DFT results

[r²SCAN] La₃Pt₄Ga₇ (#12): mean Bader basin volume (La) = 20.6 Å³, mean Bader basin volume (Pt) = 24.7 Å³, mean Bader basin volume (Ga) = 16.4 Å³
[r²SCAN] ScZn₂ (#194): mean Bader basin volume (Sc) = 12.4 Å³, mean Bader basin volume (Zn) = 18.6 Å³
[r²SCAN] CaCF (C2/m): mean Bader basin volume (Ca) = 12.2 Å³, mean Bader basin volume (C) = 17.2 Å³, mean Bader basin volume (F) = 14.9 Å³
[r²SCAN] Sr4PtIn (C2/c): mean Bader basin volume (Sr) = 26.3 Å³, mean Bader basin volume (Pt) = 42.3 Å³, mean Bader basin volume (In) = 75.9 Å³
[r²SCAN] Mg₂TeSe (#166): mean Bader basin volume (Mg) = 6.5 Å³, mean Bader basin volume (Te) = 43.0 Å³, mean Bader basin volume (Se) = 37.5 Å³
[r²SCAN] InSn₃ (#71): mean Bader basin volume (In) = 25.3 Å³, mean Bader basin volume (Sn) = 27.8 Å³
[r²SCAN] HfZrO₄ (#14): mean Bader basin volume (Hf) = 10.0 Å³, mean Bader basin volume (Zr) = 10.1 Å³, mean Bader basin volume (O) = 14.0 Å³
[r2SCAN+rVV10] Sc₂Te₅O₁₃ (#2): mean Bader basin volume (Sc) = 8.5 Å³, mean Bader basin volume (Te) = 16.8 Å³, mean Bader basin volume (O) = 13.7 Å³
[r2SCAN+U] CuCd₂F₆ (#136): mean Bader basin volume (Cu) = 9.0 Å³, mean Bader basin volume (Cd) = 14.5 Å³, mean Bader basin volume (F) = 14.3 Å³
[r²SCAN] Y₄CuSe₂S (#10): mean Bader basin volume (Y) = 16.1 Å³, mean Bader basin volume (Cu) = 29.9 Å³, mean Bader basin volume (Se) = 31.6 Å³, mean Bader basin volume (S) = 27.9 Å³
[r²SCAN] Nb₁₄IrGa (#65): mean Bader basin volume (Nb) = 17.2 Å³, mean Bader basin volume (Ir) = 22.9 Å³, mean Bader basin volume (Ga) = 17.4 Å³
[r²SCAN] CaLa2Rh4As3 (P-4m2): mean Bader basin volume (Ca) = 12.3 Å³, mean Bader basin volume (La) = 21.1 Å³, mean Bader basin volume (Rh) = 20.2 Å³, mean Bader basin volume (As) = 20.2 Å³
[r2SCAN+U] CdCo(AsO₄)(OH) (#62): mean Bader basin volume (Cd) = 15.1 Å³, mean Bader basin volume (Co) = 8.9 Å³, mean Bader basin volume (H) = 1.4 Å³, mean Bader basin volume (As) = 7.8 Å³, mean Bader basin volume (O) = 13.5 Å³
[r2SCAN+rVV10] Ba₈As₃P₂ (#10): mean Bader basin volume (Ba) = 34.4 Å³, mean Bader basin volume (As) = 48.4 Å³, mean Bader basin volume (P) = 49.0 Å³
[r²SCAN] Nb₄AuB₂S (#187): mean Bader basin volume (Nb) = 13.2 Å³, mean Bader basin volume (Au) = 23.8 Å³, mean Bader basin volume (B) = 12.3 Å³, mean Bader basin volume (S) = 18.0 Å³
[r²SCAN] KH₂Cl₃ (#15): mean Bader basin volume (K) = 22.5 Å³, mean Bader basin volume (H) = 3.0 Å³, mean Bader basin volume (Cl) = 35.1 Å³
[r²SCAN] CrRh₃Pt₁₂ (#123): mean Bader basin volume (Cr) = 9.4 Å³, mean Bader basin volume (Rh) = 13.4 Å³, mean Bader basin volume (Pt) = 15.7 Å³
[r²SCAN] CuMg₂GaSe₄ (#121): mean Bader basin volume (Cu) = 16.2 Å³, mean Bader basin volume (Mg) = 6.8 Å³, mean Bader basin volume (Ga) = 14.8 Å³, mean Bader basin volume (Se) = 36.9 Å³
[r²SCAN] Zr4GaSnN2 (P-6m2): mean Bader basin volume (Zr) = 14.4 Å³, mean Bader basin volume (Ga) = 23.9 Å³, mean Bader basin volume (Sn) = 27.1 Å³, mean Bader basin volume (N) = 12.6 Å³
[r²SCAN] Sr₂PdPtN (#123): mean Bader basin volume (Sr) = 18.6 Å³, mean Bader basin volume (Pd) = 33.8 Å³, mean Bader basin volume (Pt) = 26.2 Å³, mean Bader basin volume (N) = 12.3 Å³
[r²SCAN] Li₂AlF₅ (#63): mean Bader basin volume (Li) = 3.1 Å³, mean Bader basin volume (Al) = 3.0 Å³, mean Bader basin volume (F) = 15.3 Å³
[r²SCAN] Mg₃Rh₂Ga₉ (#71): mean Bader basin volume (Mg) = 6.5 Å³, mean Bader basin volume (Rh) = 20.5 Å³, mean Bader basin volume (Ga) = 19.1 Å³
[r²SCAN] Zr3Au2Al (P4/mmm): mean Bader basin volume (Zr) = 16.0 Å³, mean Bader basin volume (Au) = 23.7 Å³, mean Bader basin volume (Al) = 20.8 Å³
[r²SCAN] MgTi3Rh4 (R-3m): mean Bader basin volume (Mg) = 5.1 Å³, mean Bader basin volume (Ti) = 9.4 Å³, mean Bader basin volume (Rh) = 21.1 Å³